Simulation summary

[HSE06@PBE] sodium silver iodide NaAg₃I₄ [P4̄3m], (001) in-plane biaxial strain of +1.5%, no out-of-plane cell relaxation: computed band gap = 2.87 eV
[DFT-LDA] AlB3N4 [Pmm2]: computed band gap = 2.56 eV
[DFT (PBE)] VCoSn [P-62c]: energy of formation = 0.04 eV/atom
[DFT (PBE)] ordered Cd₀.₆₂₅Zn₀.₃₇₅Se [Cm]: energy of formation = -0.64 eV/atom